α-cristobalite SiO<sub>2</sub>(101) terminated by 4.9 non-geminal single silanol groups per nm², reaction Y-O-H* + Hf(NMe2)4 → Y-O-Hf(NMe2)3* + HNMe2 (next cycle's ligand exchange; following O-H* + YCp3 → O-Y(C5H5)2* + CpH and then O-Y(C5H5)2* + H2O → O-Y(C5H5)(OH)* + CpH and then O-Y(C5H5)(OH)* + H2O → O-Y(OH)2* + CpH; the grafted Y is bonded to three O and one OH of the surface), lateral cell area of 1.63 nm² / RPBE//r2SCAN+rVV10 (remark: not checked against measurements; a surface group had already gained or lost an atom, unlike in the equation; other bonds change too; the reference surface relaxed to a lower form; the starting fragment isn't quite the equation's) / E(separated products) − E(separated reactants): -1.70 eV
TiN(001)/m-HfO<sub>2</sub>(010)/TiN(001) (+7.5 O/nm²), Hf atom (bonded to 5 O at 1.99 to 2.13 Å; 2.1 Å from the defect's centre; 3.1 Å into the monoclinic HfO2(010) from the electrode's outer plane) at an O vacancy (1.6 Å into the monoclinic HfO2(010) from the electrode's outer plane) in a stack / r2SCAN ΔSCF (remark: atoms' shifts narrowly missed their lab check; one small model of the interface; a lower structure may be missing; a final state screened by an electron from the metal, up to 1 eV under the poorly screened one; the shift's zero is unsure by a few tenths of an eV; the frozen core made Hf's shifts 21% too large in test molecules) / BE(Hf 4f) − mean BE(Hf 4f in defect-free monoclinic HfO<sub>2</sub>(010), 3–5.5 Å from the metal): 0.06 eV
the reaction AlH(hfac)* → AlH* + hfac* on Ru(0001), hfac: hexafluoroacetylacetonate / optB88-vdW//rev-vdW-DF2 (remark: this method puts whole depositions too far uphill) / surface reaction energy ΔE, each adsorbate in its own cell: 1.10 eV
acetic acid adsorbed on Si(100)-(2×1), with one F on each dimer atom, coverage 0.85 per nm², reacted: 1 of its O on 1 Si, 1 of its C on 1 Si, inserted into a surface bond, and in the surface 1 Si-Si bond opened / ωB97M-V//r2SCAN+rVV10 (remark: not checked against measurements; other products may be lower) / ΔE<sub>ads</sub>, reactive, from the gas phase (exothermic < 0): -1.61 eV
Ir(111), with a quarter layer of O in fcc hollows (2×2), surface Ir atom (bonded to O and 9 Ir, and to O of the adsorbate; 1.2 Å below the adsorbate-free surface's top heavy atom; one of 3 alike) beside reacted N2O (split into N2 (on Ir) and O (on Ir)), coverage 0.98 per nm² / r2SCAN on r2SCAN+rVV10 geometries (remark: other products may be lower) / Bader effective charge of iridium in the ground state: 0.44 e / Bader charge of Ir with the core hole (hole charge included): 0.26 e / initial-state ΔBE(Ir 4f7/2) range across like atoms (max − min): 0.07 eV
bare Rh(111), surface Rh atom (bonded to 9 Rh, and to Cl and Al of the adsorbate; 0.1 Å above the adsorbate-free surface's top heavy atom) beside the adsorbed product of the step AlCl3 → AlCl2* + Cl*, coverage 1.01 per nm² / r2SCAN+rVV10 (remark: the product may have lower forms) / shortest Rh-Rh bond distance: 2.65 Å / maximum bond distance r<sub>max</sub>(Rh–Rh): 2.73 Å / bond length between surface Rh and adsorbate Cl: 2.46 Å / bond length between surface Rh and adsorbate Al: 2.86 Å
aqueous [Pb(C5H7O2)(H2O)3]⁺, roughly square pyramidal, singlet, ligand bound by 2 carbonyl O; ligand, in any protonation state: acetylacetonate / B3LYP-D4/C-PCM with no outer waters / highest harmonic vibrational frequency: 3831 cm-1
surface-bound CHC on the Si-terminated (112) plane of tetragonal-phase MoSi<sub>2</sub>, lateral cell area: 1.24 nm² / r2SCAN+rVV10//rev-vdW-DF2 (remark: not checked against measurements; the surface itself rearranges; at best metastable in rev-vdW-DF2; a forced packing, past saturation; may be far too high, as forms that rebuild the surface were set aside) / adsorbate formation energy averaged over the layer, 14.5 nm⁻², with chemical potentials set by CH<sub>4</sub>(g) and H<sub>2</sub>(g): 4.55 eV
M-phase (P21/c) ZrO<sub>2</sub> (100) film with 6 layers of metal ions and vacuum on both sides, each surface carrying 1 added H<sub>2</sub>O per 28 Å² / one-shot HSE06 on r2SCAN+rVV10 orbitals and geometries (remark: not checked against measurements) / E − E<sub>ref</sub> (ref.: bulk monoclinic P21/c with isolated H<sub>2</sub>O at 0 K): 202.9 meV per cation
β-Si<sub>3</sub>N<sub>4</sub>(0001) with a mixed termination of 6.0 OH nm⁻² and 6.0 NH nm⁻², etch step (*N)2(*NH)SiF + HF(g) → (*N)2SiF2···*NH2 (HF adding across the Si-N back bond (to *NH), with a neighbouring group of the surface as the proton's relay), 1.50 nm² slab model / r2SCAN+rVV10 (remark: not checked against measurements; the surface is metastable, as it has a lower form) / E<sub>ads</sub> of the reactant (negative if bound): -0.57 eV / reaction energy ΔE<sub>r</sub> (product relative to isolated reactants): 0.19 eV
gas-phase reaction Ge(NMe2)4 + HF → GeF(NMe2)3 + HNMe2 / transition-state theory on r2SCAN-D4//PBE0-D3(BJ) (remark: not checked against measurements; the reactants first form a complex; the barrier from the reactants' complex may be much higher) / log10(k′/s⁻¹), with k′ the pseudo-first-order rate constant at 100 Pa co-reactant and 200 °C: 4.1 / log10(k′/s⁻¹), with k′ the pseudo-first-order rate constant at 100 Pa co-reactant and 300 °C: 3.9 / log10(k′/s⁻¹), with k′ the pseudo-first-order rate constant at 100 Pa co-reactant and 400 °C: 3.7
Rh adatom on bare MgO(100) / transition-state theory on PBEsol with r2SCAN+rVV10's prefactor (remark: the same calculation in r2SCAN+rVV10 missed its lab check on barriers) / rate constant k<sub>hop</sub>(25 °C) per path, easiest direction: 5.5e+09 s⁻¹ / rate constant k<sub>hop</sub>(100 °C) per path, easiest direction: 1.5e+10 s⁻¹